1. the reaction CH3CH(CH3)OH* → CH3CH(CH2)OH* + H* on Ru(0001) precovered with 11.8 F per nm², 1.02 nm² cell: harmonic transition-state theory on optB88-vdW//rev-vdW-DF2 (remark: the same calculation in rev-vdW-DF2 missed its lab check on clean surfaces' barriers; the barrier may be too high, as the path starts above the reactants' lowest state; may be too fast, as any rise to the separated fragments isn't counted) log10 of the forward rate constant in s⁻¹ at 200 °C -3.5, log10 of the forward rate constant in s⁻¹ at 300 °C -0.8, log10 of the forward rate constant in s⁻¹ at 400 °C 1.1
2. elementary step *CH3CH(CH3)OH → *CH3CH(CH3)O + *H on Rh(111) in the presence of 1.9 adsorbed MeCp per nm², slab area 1.57 × 10⁻¹⁴ cm² per cell: harmonic transition-state theory on RPBE//rev-vdW-DF2 (remark: may be too fast, as any rise to the separated fragments isn't counted; the reactant is unbound in this method, so this means little) log10 of the forward rate constant in s⁻¹ at 200 °C 5.8, log10 of the forward rate constant in s⁻¹ at 300 °C 7.0, log10 of the forward rate constant in s⁻¹ at 400 °C 7.8
3. elementary step H2O* → OH* + H* on Ir(211) precovered with 1.6 cyclopentadienyl groups per nm², slab area 1.82 × 10⁻¹⁴ cm² per cell: harmonic transition-state theory on optB88-vdW//rev-vdW-DF2 (remark: the same calculation in rev-vdW-DF2 missed its lab check on clean surfaces' barriers) log10 of the forward rate constant in s⁻¹ at 200 °C 8.2, log10 of the forward rate constant in s⁻¹ at 300 °C 9.0, log10 of the forward rate constant in s⁻¹ at 400 °C 9.6, log10 k_b (s⁻¹ per site, unit coverages) at 300 °C 2.9
4. reaction Mo((CH3)3CN)2Cl2* → Mo((CH3)3CN)2Cl* + Cl* on Mo(110) precovered with 9.1 NH per nm², slab area 1.75 × 10⁻¹⁴ cm² per cell: harmonic transition-state theory on RPBE//rev-vdW-DF2 (remark: the layer rearranges into a higher form than its reference, and a lower one may exist; the layer has a lower arrangement that the search missed; the barrier may be far too high, as the path may not begin at the reactant's lowest pose; no saddle was found on the path; may be too fast, as any rise to the separated fragments isn't counted; the reactant is unbound in this method, so this means little) log10 of the forward rate constant in s⁻¹ at 200 °C 10.6, log10 of the forward rate constant in s⁻¹ at 300 °C 11.2, log10 of the forward rate constant in s⁻¹ at 400 °C 11.6